DFT results

With LAK, we obtain for interstitial Cl in a stack of amorphous Al2O3 between Ru(0001) electrodes (2.0 Å from the electrode's outer plane at interface 1, 10.5×10¹³ per cm²) (remark: one site in one model) a Bader electron transfer from the defect to the electrode of -0.50 and a charge state of the Cl atom by Bader charge partitioning of -0.58 e.
Calculations on interstitial nitrogen in an a-Ta$_2$O$_5$ stack contacted on both sides by TiN(001) electrodes, with an O excess of 5.2 nm⁻² (interface 1, 0.8 Å from the electrode's surface plane, 8.6×10¹³ /cm²) with r2SCAN (remark: one site in one model) yield a Bader electron transfer from the defect to the electrode of -0.86, a length of the N atom's shortest bond, to N of 1.360 Å and a charge state of the N atom by Bader charge partitioning of -0.88 e.
With r2SCAN, we obtain for Ge occupying one Hf site in a monoclinic HfO$_2$(010) stack with Mo(110) top and bottom electrodes and extra O at an areal density of 5.6 nm⁻² (site 2.8 Å from the electrode's outer plane (interface 1), 7 O neighbours, 9.4×10¹³ /cm²) (remark: one site in one model; includes another atom's leaving its site) a Bader electron transfer from the defect to the electrode of -0.89, a d(Ge–O), shortest bond of the Ge atom of 1.900 angstrom and a charge state of the Ge atom by Bader charge partitioning of 1.38 e.
Calculations on the Ti_Si substitution in amorphous HfO$_2$ and amorphous SiO$_2$ stacked between TiN(001) electrodes with 1.7 more O atoms per nm² (2.8 Å from the electrode's outer plane at interface 2 (with the amorphous SiO2), at a site bonded to 4 O, 8.6×10¹³ per cm²) with PBEsol (remark: one site in one model) yield a Bader electron transfer from the defect to the electrode of 0.02 and a charge state of the Ti atom by Bader charge partitioning of 2.15 e.
Calculations on Ti_Hf point defect in a-HfO$_2$ sandwiched by Ru(0001) contacts (distance to the outermost electrode plane 2.8 Å, interface 1, neighbours: 5 O, 3 Ru, sheet density 10.5×10¹³ cm⁻²) with LAK (remark: one site in one model) yield a Bader electron transfer from the defect to the electrode of -0.10 and a charge state of the Ti atom by Bader charge partitioning of 2.09 e.
With r2SCAN, we obtain for interstitial hydrogen in an a-Al$_2$O$_3$ stack contacted on both sides by TiN(001) electrodes, with an O excess of 5.2 nm⁻² (4.4 Å from the outer electrode plane, interface 1, amorphous Al$_2$O$_3$ region, 8.6×10¹³ per cm²) (remark: one site in one model; includes another atom's leaving its site) a Bader electron transfer from the defect to the electrode of 0.49, a charge state of the H atom by Bader charge partitioning of 0.60 e and a d(H–O), shortest bond of the H atom of 0.960 angstrom.
Calculations on the Nb_Hf substitutional defect in the TiN(001)/m-HfO$_2$(010)/TiN(001) heterostructure with 7.5 O/nm² in excess (site 3.0 Å from the electrode's outer plane (interface 1), 7 O neighbours, 9.4×10¹³ /cm²) with LAK (remark: one site in one model) yield a Bader electron transfer from the defect to the electrode of 0.36 and a charge state of the Nb atom by Bader charge partitioning of 2.88 e.